[EAM (force field)] monoclinic Fe3Co6NiPd5 (space group Cm): average volume per atom = 12.6 A^3/atom
[r²SCAN] tetragonal Y2InSn2 (space group P4/mbm): average volume per atom = 27.0 A^3/atom
[GGA-PBEsol] SrZnBiSb (space group I4/mmm): average volume per atom = 27.6 A^3/atom
[HSE06] orthorhombic Hf3ZrO2 (space group Imma): average volume per atom = 15.6 A^3/atom
[PET-MAD-S 1.6 (machine-learned potential)] monoclinic Ba3In2As4 (space group C2/m): average volume per atom = 31.8 A^3/atom
[LDA] Rb2TiBr6 (space group Fm-3m): average volume per atom = 28.6 A^3/atom
[HSE06] orthorhombic LaCrS3 (space group Pnma): average volume per atom = 19.7 A^3/atom
[GGA-PBEsol] ZrTi3V8N4 (space group I4mm): average volume per atom = 11.8 A^3/atom
[rev-vdW-DF2] monoclinic indium monoselenide (InSe) (space group C2/m): average volume per atom = 30.1 A^3/atom
[GGA-PBEsol] monoclinic In5AlAs4Sb2 (space group Pm): average volume per atom = 29.4 A^3/atom
[r²SCAN] hexagonal ScAuIn (space group P-6m2): average volume per atom = 20.6 A^3/atom
[SevenNet-0 (machine-learned potential)] In3Ga3PAs5 (space group P1): average volume per atom = 26.0 A^3/atom
[PET-MAD-S 1.6 (machine-learned potential)] Sc8Ag3AuHg2Al2 (space group Cm): average volume per atom = 20.2 A^3/atom
[PET-OMAD-S (machine-learned potential)] rhombohedral CuGaSn (space group R-3m): average volume per atom = 18.8 A^3/atom
[rigid-ion Morse (force field)] orthorhombic zirconium titanate (ZrTiO4) (space group Pmc2_1): average volume per atom = 12.5 A^3/atom
[MACE-MPA-0 (machine-learned potential)] orthorhombic SrRhIrGe2 (space group F222): average volume per atom = 19.7 A^3/atom